* La2CoRuO6 (P21/c): r2SCAN+U formation energy -2.60 eV/atom
* YNi4Sn (P6/mmm, No. 191): DFT-r2SCAN formation energy -0.33 eV/atom
* KMn4AsS3 (Cmmm, No. 65): DFT-r2SCAN formation energy -0.98 eV/atom
* Ta3O4 (P-31m, No. 162): DFT-r2SCAN formation energy -2.29 eV/atom
* Y2Hf5O13 (P1, No. 1): DFT-PBE formation energy -3.48 eV/atom
* KAgSe (P63/mmc): HSEsol formation energy -0.79 eV/atom
* BaBOF3 (Ama2): DFT-r2SCAN formation energy -3.53 eV/atom
* CaMnSi (Pnma, No. 62): DFT-r2SCAN formation energy -0.48 eV/atom
* LiZnPO4 (R3): DFT-r2SCAN formation energy -2.33 eV/atom
* SrMn2O4 (Ama2, No. 40): r2SCAN+U+rVV10 formation energy -2.39 eV/atom
* LiMnPO4 (I-4, No. 82): r2SCAN+U formation energy -2.50 eV/atom
* PdS2Cl6 (P-1, No. 2): r2SCAN+rVV10 formation energy -0.46 eV/atom
* Tl2Cd2Te3 (C2/m, No. 12): DFT-r2SCAN formation energy -0.43 eV/atom
* ordered Na0.5Li0.5BaH3 (P4mm, No. 99): DFT-r2SCAN formation energy -0.48 eV/atom
* Li4PbS3 (R-3m, No. 166): DFT-r2SCAN formation energy -1.28 eV/atom
* CsPaS3 (P63/mmc): r2SCAN+rVV10 formation energy -1.75 eV/atom
* Fe3C-type Pd3Si: DFT-PBE formation energy -0.61 eV/atom; vs expt.: formation enthalpy = -253 kJ/mol (298 K)
* LiPbBO3 (P-1, No. 2): DFT-r2SCAN formation energy -2.12 eV/atom
* CaPdF6 (Fm-3m, No. 225): DFT-r2SCAN formation energy -2.50 eV/atom
* CsBi2F7 (Cc, No. 9), spin-paired calculation: DFT-r2SCAN formation energy -2.65 eV/atom
* KCrV2O7 (P2/c, No. 13): r2SCAN+U formation energy -2.39 eV/atom
* Pb3VO5 (Cmcm, No. 63): r2SCAN+U formation energy -1.76 eV/atom
* Li2WO4 (R-3, No. 148): DFT-HSE06 formation energy -2.29 eV/atom; vs expt.: formation enthalpy = -1603.7 kJ/mol (hexagonal, 298 K)
* RbAgTe (P63/mmc, No. 194): DFT-PBE formation energy -0.66 eV/atom
* Na2Li2SnO4 (Cmcm): DFT-r2SCAN formation energy -1.83 eV/atom
* Tb2NiN2 (I4/mmm, No. 139): DFT-r2SCAN formation energy -1.49 eV/atom
* LaAs2 (P21/c, No. 14): DFT-r2SCAN formation energy -1.24 eV/atom
* NbTeI (C2/m, No. 12): r2SCAN+rVV10 formation energy -0.61 eV/atom
* Rb2LiVF6 (Fm-3m, No. 225): r2SCAN+U formation energy -3.20 eV/atom
* BaYCuTe3 (Cmcm, No. 63): DFT-HSE06 formation energy -1.50 eV/atom
* Cs2HgCl4 (Ama2, No. 40): r2SCAN+rVV10 formation energy -1.71 eV/atom
* LiMnAs (P4/nmm, No. 129): DFT-PBE formation energy -0.44 eV/atom